Calculated properties

* Ru(CO)(ads) → Ru(ads) + CO(ads) on Ru(10-15): optB88-vdW//rev-vdW-DF2 (remark: the same calculation in rev-vdW-DF2 missed its lab check; an earlier saddle may be higher) activation energy (Ea) relative to the adsorbed reactant state 0.19 eV
* BH* + * → B* + H* on Mo(111), with * a surface site: optB88-vdW//rev-vdW-DF2 (remark: the same calculation in rev-vdW-DF2 missed its lab check) activation energy (Ea) relative to the adsorbed reactant state 0.53 eV